Calculations on gaseous Mo(iPrCp)2H⁻ (singlet, anion of: hydridobis(isopropylcyclopentadienyl)molybdenum) with ωB97X-D3(BJ) yield a shortest distance from the central molybdenum atom to a ligand carbon atom of 2.218 Å, a longest Mo–C distance from the central atom to a ligand of 2.296 Å, a distance between the central Mo atom and a coordinating H atom of 1.720 Å, a H-Mo-iPrCp angle of 102 degrees and an iPrCp-Mo-iPrCp angle of 156 degrees. Calculations on the removal of one surface atom as CuCl(g) on initially bare Cu(111), after adsorbing 13.7 Cl per nm² (0.66 nm² cell) with rev-vdW-DF2//r2SCAN+rVV10 (remark: not checked against measurements; a rebuilt layer, which a real surface needn't reach; an upper bound) yield a lowest removal energy found among the sites, with any ligands supplied by the surface of 2.74 eV. Calculations on the reaction Ti-O + H2O → Ti-OH + H-O of one molecule with one Ti-O bond in a-TiSi₂O₆ (for cleavage of one typical Ti–O bond of length 1.8 Å, Ti center bound to 5 O, departing O bound to 1 Si and 1 Ti, Ti–O–Si angle 123°) with r2SCAN on r2SCAN+rVV10 geometries (remark: the same calculation in r2SCAN+rVV10 missed its lab check on reaction energies; a learned potential made the glass; other bonds change too; the search is unsure in glasses with a metal; the attacked bond doesn't fully break) yield an E(product) − E(empty glass) − E(free molecule) of 0.07 eV. Calculations on the gas-phase dissociative electron attachment e⁻ + TiMe3 → TiMe2⁻ + CH3 with PBE0-D3(BJ)//ωB97X-D3(BJ) (remark: not checked against measurements) yield a thermochemical threshold at 0 K of 2.21 eV. Calculations on an In atom (bonded to 6 O; to 5 O without the defect; 2.97 Å from the defect) at an O vacancy holding two H (charge +2; as one H on metal and a hydroxyl; the missing O was bonded to 1 In and 2 Ga; nearest metals In at 2.0 Å, Ga at 2.2 Å, Ga at 2.2 Å, Ga at 3.2 Å and In at 3.3 Å) in non-crystalline In-Ga oxide of metal composition In:Ga = 1:1 with HSE06 on r2SCAN geometries (remark: such values missed their lab check, which had only other elements; a learned potential made the glass; the structure isn't a minimum in HSE06) yield an indium-115 quadrupolar coupling C_Q of -331 MHz. Calculations on substitutional vanadium in silicon (total magnetization (μB): 1 for q = 0, 2 for q = -1) with DD-r2SCAN (remark: the spin is unsure; such barriers missed their lab check, and real ones can be far lower) yield a classical hole capture barrier at charge -1 from the configuration coordinate diagram of 0.27 eV and a hole capture barrier from Marcus theory (initial charge state -1) of 0.24 eV. Calculations on the gas-phase dissociation GaMePh → GaPh + CH3 with B2GP-PLYP-D3(BJ)//ωB97X-D3(BJ) (remark: not checked against measurements) yield a bond dissociation energy D_0 of 1.36 eV. Calculations on NH3 adsorbed on Mo(110) precovered with 10.7 F per nm² (1.12 nm² cell) with rev-vdW-DF2 (remark: the layer has a lower arrangement that the search missed) yield a Bader net charge Q_ads of 0.15 e, an adsorption-induced work function change of -0.62 eV and an ω_max of the adsorbate (harmonic) of 3430 cm-1.